DFT results

1. O-W glass (25 at.% W, balance O), W-site Zr (Zr_W): HSE06 (remark: this method missed its lab check; a learned potential made the glass) σ[ε_vert(-1→-2) − E_VBM] over sites 0.40 eV
2. La0.59Nb0.41O1.91 glass: r2SCAN+rVV10 (remark: a learned potential made the glass; this method failed its lab check; its conductivities tend to be low) κAF(300 K) 0.692 W/(m K), thermal diffusivity D at T = 300 K 0.322 mm²/s
3. Te0.696Ga0.15Se0.104As0.05 glass: r2SCAN+D3 (remark: a learned potential made the glass) calculated bandgap energy with band tails omitted 0.951 eV
4. Ta0.35Ti0.07Te0.58O2.17 glass: r2SCAN+rVV10 (remark: a learned potential made the glass) constant-volume specific heat (harmonic approximation, 100 K) 0.160 kJ/(kg K), constant-volume specific heat (harmonic approximation, 150 K) 0.227 kJ/(kg K), constant-volume specific heat (harmonic approximation, 200 K) 0.278 kJ/(kg K), constant-volume specific heat (harmonic approximation, 250 K) 0.316 kJ/(kg K), constant-volume specific heat (harmonic approximation, 300 K) 0.344 kJ/(kg K), constant-volume specific heat (harmonic approximation, 400 K) 0.381 kJ/(kg K)
5. Ta0.55La0.18Nb0.16Hf0.11O2.26 glass: r2SCAN+rVV10 (remark: a learned potential made the glass) Cahill-Pohl lower limit to the thermal conductivity at 300 K 0.75 W/(m K), high-temperature minimum thermal conductivity (Cahill model) 0.81 W/(m K), speed of sound (longitudinal) 4.10 km/s, shear wave speed 2.15 km/s
6. La0.55Si0.45O1.72 glass: r2SCAN+rVV10 (remark: a learned potential made the glass) Cahill-Pohl lower limit to the thermal conductivity at 300 K 0.78 W/(m K), high-temperature minimum thermal conductivity (Cahill model) 0.85 W/(m K), speed of sound (longitudinal) 4.57 km/s, shear wave speed 2.32 km/s
7. As-Te-Ge-Sb glass (30 at.% Te, 20 at.% Ge and 20 at.% Sb, balance As): r2SCAN+rVV10 (remark: a learned potential made the glass) constant-volume specific heat (harmonic approximation, 100 K) 0.187 kJ/(kg K), constant-volume specific heat (harmonic approximation, 150 K) 0.217 kJ/(kg K), constant-volume specific heat (harmonic approximation, 200 K) 0.230 kJ/(kg K), constant-volume specific heat (harmonic approximation, 250 K) 0.237 kJ/(kg K), constant-volume specific heat (harmonic approximation, 300 K) 0.241 kJ/(kg K), constant-volume specific heat (harmonic approximation, 400 K) 0.245 kJ/(kg K)
8. non-crystalline SiAlON (23.5 at.% Si, 16.3 at.% Al, 37.3 at.% O and 22.9 at.% N): r2SCAN (remark: a learned potential made the glass) low-frequency dielectric constant 7.888